## NbMoWReSe8 (Pmm2, No. 25)
LDA results
density of states within about 0.4 eV of the Fermi energy: 0.419 states/eV per atom

## Mn3GeSn2 (P6/mmm, No. 191), no spin
optB88-vdW results
theoretical E_gap: 0.00 eV

## AgIn3P2Te2 (P-4m2, No. 115)
N12 results
heat of formation: -0.17 eV atom⁻¹

## Al4P3Bi (I-42m, No. 121)
HSE06 results
remark: doubtful
harmonic average of the effective mass of holes over crystal directions: 0.293 m0

## C7H8Te (P21, No. 4)
N12 results
harmonic average of the effective mass of holes over crystal directions: 2.470 m0

## Co2PtFe8 (C2/m, No. 12)
r2SCAN results
heat of formation: -0.17 eV atom⁻¹

## PbGe4SiN8 (I-4, No. 82), -0.8% uniaxial strain along [001]
r2SCAN results
theoretical direct band gap: 1.683 eV

## Nb2ZrGeO8 (I-42m, No. 121)
MACE-MPA-0 (machine-learned potential) results
remark: without LO-TO splitting
ω_max(Γ): 667 cm⁻¹

## TiV4Mo (F-43m, No. 216)
HSE06 results
heat of formation: -0.03 eV atom⁻¹

## LuNbN2 (P63/mmc, No. 194)
HSE06 results
remark: doubtful: it includes the strain energy of another functional's geometry
heat of formation: -1.66 eV atom⁻¹

## BeHg2SeTe2 (Imm2)
PBEsol results
heat of formation: -0.22 eV atom⁻¹

## NbIrAgAl (P42/mmc, No. 131)
PET-OMat-S (machine-learned potential) results
C44: 64.72 GPa
Poisson's ratio νH in the Hill approximation: 0.406
polycrystalline P-wave velocity: 4.580 km s⁻¹
transverse wave speed cT in a polycrystalline solid: 1.825 km s⁻¹
Debye characteristic temperature from elastic data: 243.0 K

## FeCo5Al2 (I4/mmm, No. 139)
PBEsol results
atomic volume: 11.1 A^3/atom

## ZnS (P63mc, No. 186), at 10 GPa
HSE06 results
theoretical direct band gap: 3.909 eV
experiment: ZnS (zincblende, F-43m) at ambient pressure: band gap = 3.8 eV (direct)

## C5H10N2O6 (P21, No. 4), at 6 GPa
CHGNet 0.3.0+D3(BJ) (machine-learned potential) results
lowest zone-centre optic mode frequency (negative when imaginary): 55.38 cm⁻¹

## Na2TlNbO4 (I-42m, No. 121)
SCAN results
atomic volume: 16.4 A^3/atom

## RuNiAu5Al (Pmm2)
SevenNet-l3i5 (machine-learned potential) results
lowest zone-centre optic mode frequency (negative when imaginary): 46.89 cm⁻¹

## FeNb2S6 (Cm, No. 8), Cm order with 56% unlike pairs
HSE06+D3(BJ) results
remark: doubtful: it includes the strain energy of another functional's geometry
energy per atom referenced to the Cm-ordered phase with 67% unlike pairs: 5.105 meV atom⁻¹

## MgHg2Be2Se5 (I-4m2, No. 119)
PBEsol results
atomic volume: 23.0 A^3/atom

## NbCu3 (Pm-3m, No. 221)
PBEsol results
remark: doubtful
maximum site-projected spin moment: 0.447 μ_B

## Hf6C3N (C2, No. 5)
PET-OMAD-S (machine-learned potential) results
atomic volume: 14.5 A^3/atom

## ScTiP2 (P4/mmm, No. 123)
PBEsol+DMFT results
maximum dynamically screened moment of a d shell in the paramagnetic state: 0.170 μ_B
instantaneous d-shell moment (maximum over sites): 1.586 μ_B
mass enhancement m*/m: 1.159

## CdSr2RhO5 (Immm, No. 71)
r2SCAN results
cell length a: 3.711 Å
lattice constant b: 5.924 Å
lattice parameter c: 11.63 Å
ρ: 6.112 g/cc
mean nearest-neighbor separation: 2.163 Å

## L12 PtNi3 (Pm-3m), +3.6% shear strain between [110] and [001]
PET-OMat-S (machine-learned potential) results
E_strained − E_unstrained: 5.764 meV atom⁻¹
shear stress component: 4.240 GPa

## CsRb3Cd4O2Te4 (P1)
SevenNet-l3i5 (machine-learned potential) results
bulk modulus B: 17 GPa

## Ta3MoSi2 (Fmm2, No. 42)
PET-MAD-S 1.6 (machine-learned potential) results
G_VRH: 112.5 GPa
aggregate Young's modulus Y (VRH): 281.0 GPa
Poisson's ratio νH in the Hill approximation: 0.249
polycrystalline P-wave velocity: 5.214 km s⁻¹
transverse wave speed cT in a polycrystalline solid: 3.014 km s⁻¹
Debye characteristic temperature from elastic data: 399.2 K

## In3Al2P2Sb3 (R3m, No. 160)
r2SCAN results
heat of formation: -0.29 eV atom⁻¹

## LiRuPb2O6 (R3, No. 146)
PBEsol results
remark: doubtful: two programs disagree under PBEsol
total magnetic moment per atom: 0.06 μB/atom

## Lu4CuIn3 (P4/mmm, No. 123), +1.6% biaxial strain in the (001) plane
PBEsol results
avg. in-plane stress (+ = tension): 1.154 GPa

## Na2TlPSe4 (I-42m, No. 121)
optPBE-vdW results
atomic volume: 29.2 A^3/atom

## DyInSe2 (R-3m, No. 166)
PBEsol results
remark: doubtful
density of states within about 0.2 eV of the Fermi energy: 1.859 states/eV per atom

## CaAuF5 (P-1, No. 2)
rVV10 results
remark: doubtful
harmonic average of the effective mass of holes over crystal directions: 4.552 m0